formula	space group	case	functional	result
tetragonal TaRu₃Ge₂	P4/mmm	-	PET-OMat-S (machine-learned potential)	cell volume per atom 15 Å³ per atom
triclinic MgCd₃Zn₂Se₆	P1	-	r²SCAN	cell volume per atom 26 Å³ per atom
orthorhombic TiNbGe	Pmm2	-	HSE06	theoretical electronic band gap 0.0 eV
tetragonal Ti₂TaRh	P4/mmm	-	PET-OMat-S (machine-learned potential)	ΔEf -0.4 eV atom⁻¹
Fe6Co2NiPd3	C2/m	-	PET-OMat-S (machine-learned potential)	ΔEf 0.0 eV atom⁻¹
monoclinic ZnWSe₄	C2/c	external pressure of 1.5 GPa	rVV10	maximum first-shell Se–neighbour separation r_max 2.758 Å; ΔV/V0 -4.537 %
KTlIn2Cl4	P2/m	-	r²SCAN	theoretical electronic band gap 2.3 eV
orthorhombic InAl₂NAs₂	Imm2	under biaxial strain of -2.25% in the (100) plane	HSE06	lowest zone-centre optic mode frequency (negative when imaginary) 103.1 cm^-1
monoclinic KRbAl₂Te₄	P2/m	-	LDA	lowest zone-centre optic mode frequency (negative when imaginary) 39.82 cm^-1; average high-frequency dielectric constant 5.847; n∞ (orientational average) 2.418
trigonal CsSrGaCl₆	P312	-	PBEsol	cell volume per atom 34 Å³ per atom
fluorite-type CoSi₂	-	-	GAM	DOS near EF (about ±0.4 eV) 0.305 states/eV per atom
tetragonal CaPd₂Zn₂	I4/mmm	-	PET-MAD-S 1.6 (machine-learned potential)	B0 80 GPa
orthorhombic V₂Ru₅Ir	Amm2	-	r2SCAN+D3(BJ)-ATM	ΔEf -0.2 eV atom⁻¹
LiGeF3	R3m	-	LDA	ΔEf -2.6 eV atom⁻¹
tetragonal Ba₂IrH₅	I4mm	-	MACE-MPA-0 (machine-learned potential)	lowest zone-centre optic mode frequency (negative when imaginary) 87.69 cm^-1
hexagonal Hf₂NS	P6₃/mmc	-	WC	ΔEf -1.7 eV atom⁻¹
ScZrMo4	F-43m	-	r²SCAN	DOS near EF (about ±0.2 eV) 0.717 states/eV per atom; direction-averaged ωp 4.960 eV; product of resistivity and electron mean free path, averaged over directions 10.58 10⁻¹⁶ Ω m²
orthorhombic La₂Pt₂Zn	Immm	-	r²SCAN	DOS near EF (about ±0.2 eV) 0.675 states/eV per atom; polycrystalline shear modulus in the Voigt-Reuss-Hill approximation 27.97 GPa; isotropic Young's modulus in the Voigt–Reuss–Hill (VRH) scheme 76.61 GPa; νH 0.369; longitudinal wave velocity of the polycrystalline aggregate 3.556 km s⁻¹; shear sound speed (polycrystalline) 1.618 km s⁻¹
tetragonal Mg₆CdZnO₈	P4/mmm	-	DD-r2SCANH	theoretical electronic band gap 4.5 eV
cubic Zn₃Te₂Cl₂	I2₁3	-	PBEsol+D3	ΔEf -0.6 eV atom⁻¹
orthorhombic VSe₂	Pbca	at the lattice parameters of HfSe₂	r²SCAN	lowest zone-centre optic mode frequency (negative when imaginary) 41.19 cm^-1
tetragonal FePt₄Ni₄	I4/mmm	-	HSE06	magnetization M 1.0 μB/atom
tetragonal InGaAl₂Sb₄	P4̄m2	external pressure of 1 GPa	PBEsol	cell volume per atom 30 Å³ per atom
monoclinic Ta₂SiGe₃	Cm	-	BEEF-vdW	DOS near EF (about ±0.2 eV) 0.282 states/eV per atom